{"compound": "Ca2Pt2In3", "space_group": "C2/m", "method": "r2SCAN meta-GGA", "absorption of a small sphere in water (400 to 700 nm) [μm²/μm³]": 23, "absorption of a small sphere in water (700 to 1350 nm) [μm²/μm³]": 5.3}